Calculated properties

With PBE+D3(BJ), we obtain for InSbSe2Te (R3m) (-2% biaxial strain in the (0001) plane) a perpendicular strain ε_⊥ along the (0001) normal of 2.272 %.